With B3LYP-D4/C-PCM, we obtain for the first transition state in the aqueous cleavage of the Si-O bond of Si(OCH2CH3)3-OCH2CH3 by acid hydrolysis with H3O⁺ (3 further explicit waters, etchant at 1 mol/L, associative path; at this point: Si-O forms and H transfer) a Si-O distance (bond to the leaving group) of 1.783 Å, a magnitude of the imaginary frequency of 177 cm-1, a Si-O distance (forming bond) of 2.320 Å and an angle between the forming bond and the bond to the leaving group of 174 degrees.